Simulation summary

Task: estimate the DFT-PBE result for the (100) surface of RuCoNiCu [I-4m2] (5.3 Å film) (remark: doubtful: it includes the strain energy of another functional's geometry).
Answer: surface energy σ 2.34 J/m2

Q: What does DFT (r2SCAN) give for the (010) surface plane of monoclinic Hf₂V₂CN₃ [C2/m] (film 6.1 angstroms in thickness) (remark: doubtful: it includes the strain energy of another functional's geometry)?
A: The surface energy σ is 2.79 J/m2.

Task: estimate the DFT-PBE result for the (100) surface plane of monoclinic Au₂Cu₅ [C2/m] (film 4.4 angstroms in thickness) (remark: doubtful: it includes the strain energy of another functional's geometry).
Answer: surface energy σ 1.45 J/m2

Q: What does WC give for the (100) surface plane of tetragonal TiVO₄ [P4̄2₁m] (film 4.6 angstroms in thickness) (remark: doubtful: it includes the strain energy of another functional's geometry)?
A: The surface energy σ is 0.94 J/m2.

Q: What does MACE-MPA-0 (machine-learned potential) give for the (010) surface plane of orthorhombic PdAuSn₈ [C222] (film 11.8 angstroms in thickness)?
A: The surface energy σ is 0.35 J/m2.

Task: estimate the DFT-PBE result for the (010) surface plane of monoclinic Hg₃Zn₂SeTe₄ [Cm] (film 4.5 angstroms in thickness).
Answer: surface energy σ 0.11 J/m2

Task: estimate the DFT (r2SCAN) result for the (001) surface of NaBiO2 [P21/m] (12.9 Å film) (remark: doubtful: the cells may differ in a second way, such as a distortion that only some of them made, so their differences needn't come from the stated change).
Answer: surface energy σ -0.54 J/m2

Q: What does DFT-PBE give for the (112̄0) surface plane of trigonal ZrTiVN₃ [P3m1] (film 6.1 angstroms in thickness) (remark: doubtful: it includes the strain energy of another functional's geometry)?
A: The surface energy σ is 2.34 J/m2.